{"formula": "TiO2–Al2O3 glass (75.8 mol% TiO2, 24.2 mol% Al2O3)", "xc": "r²SCAN+rVV10", "remark": "a learned potential made the glass", "harmonic specific heat at 500 K [J/(g K)]": 0.877, "harmonic specific heat at 600 K [J/(g K)]": 0.915}
{"formula": "In2O3–SiO2 glass (60 mol% In2O3, 40 mol% SiO2)", "xc": "r²SCAN+rVV10", "remark": "a learned potential made the glass", "harmonic specific heat at 100 K [J/(g K)]": 0.178, "harmonic specific heat at 150 K [J/(g K)]": 0.259, "harmonic specific heat at 200 K [J/(g K)]": 0.321, "harmonic specific heat at 250 K [J/(g K)]": 0.368, "harmonic specific heat at 300 K [J/(g K)]": 0.404, "harmonic specific heat at 400 K [J/(g K)]": 0.452}
{"formula": "Nb2O5–La2O3 glass (57 mol% Nb2O5, 43 mol% La2O3)", "xc": "r²SCAN+rVV10", "remark": "a learned potential made the glass", "harmonic specific heat at 100 K [J/(g K)]": 0.188, "harmonic specific heat at 150 K [J/(g K)]": 0.270, "harmonic specific heat at 200 K [J/(g K)]": 0.330, "harmonic specific heat at 250 K [J/(g K)]": 0.374, "harmonic specific heat at 300 K [J/(g K)]": 0.406, "harmonic specific heat at 400 K [J/(g K)]": 0.447}
{"formula": "Ga17Ge23Se60 glass (at.%)", "xc": "r²SCAN+rVV10", "remark": "a learned potential made the glass", "harmonic specific heat at 100 K [J/(g K)]": 0.222, "harmonic specific heat at 150 K [J/(g K)]": 0.269, "harmonic specific heat at 200 K [J/(g K)]": 0.291, "harmonic specific heat at 250 K [J/(g K)]": 0.304, "harmonic specific heat at 300 K [J/(g K)]": 0.311, "harmonic specific heat at 400 K [J/(g K)]": 0.318}
{"formula": "In2O3–SiO2 glass (90.5 mol% In2O3, 9.5 mol% SiO2)", "xc": "r²SCAN+rVV10", "remark": "a learned potential made the glass", "harmonic specific heat at 100 K [J/(g K)]": 0.167, "harmonic specific heat at 150 K [J/(g K)]": 0.241, "harmonic specific heat at 200 K [J/(g K)]": 0.297, "harmonic specific heat at 250 K [J/(g K)]": 0.338, "harmonic specific heat at 300 K [J/(g K)]": 0.367, "harmonic specific heat at 400 K [J/(g K)]": 0.403}
{"formula": "Mn60B31P9 glass (at.%)", "xc": "r2SCAN meta-GGA", "remark": "a learned potential made the glass", "harmonic specific heat at 100 K [J/(g K)]": 0.237, "harmonic specific heat at 150 K [J/(g K)]": 0.353, "harmonic specific heat at 200 K [J/(g K)]": 0.430, "harmonic specific heat at 250 K [J/(g K)]": 0.482, "harmonic specific heat at 300 K [J/(g K)]": 0.518, "harmonic specific heat at 400 K [J/(g K)]": 0.562}
{"formula": "SiO2–La2O3–ZrO2 glass (59.4 mol% SiO2, 14.3 mol% La2O3, 26.3 mol% ZrO2)", "xc": "r²SCAN+rVV10", "remark": "a learned potential made the glass", "harmonic specific heat at 100 K [J/(g K)]": 0.202, "harmonic specific heat at 150 K [J/(g K)]": 0.301, "harmonic specific heat at 200 K [J/(g K)]": 0.379, "harmonic specific heat at 250 K [J/(g K)]": 0.441, "harmonic specific heat at 300 K [J/(g K)]": 0.489, "harmonic specific heat at 400 K [J/(g K)]": 0.558}
{"formula": "Ge18As30Te52 glass (at.%)", "xc": "r²SCAN+rVV10", "remark": "a learned potential made the glass", "harmonic specific heat at 500 K [J/(g K)]": 0.241, "harmonic specific heat at 600 K [J/(g K)]": 0.242}